First-principles data

Calculations on Zr6CN (space group P312) with PET-OMAD-S (machine-learned potential) yield an elastic constant C44 of 60.65 GPa, a highest zone-center phonon frequency of the computed cell of 557.2 cm^-1, a Poisson's ratio from the Hill-averaged bulk and shear moduli of 0.292, an isotropic aggregate VP of 5.500 km s⁻¹, a speed of sound (shear waves, polycrystal) of 2.981 km s⁻¹ and an elastic Debye temperature θD of 378.8 K.